DFT results

fluorinated monoclinic HfO2(-111), with 18.3 F per nm², one impact of a neutral 50 eV Ar atom, incident at 75° from the normal, on a line that passes 0.66 Å from F 1.8 Å above the top and 1.29 Å from F 1.0 Å above the top, slab at 0 K, depths below the host's highest atom, negative above it
functional: r2SCAN molecular dynamics
remark: one trajectory, not a mean
potential energy change ΔV at 0.8 fs along the trajectory: -0.01 eV
potential energy change ΔV at 5 fs along the trajectory: 0.03 eV
potential energy change ΔV at 9.2 fs along the trajectory: 0.14 eV
potential energy change ΔV at 13.4 fs along the trajectory: 0.25 eV
potential energy change ΔV at 17.6 fs along the trajectory: 0.20 eV
potential energy change ΔV at 21.8 fs along the trajectory: 0.10 eV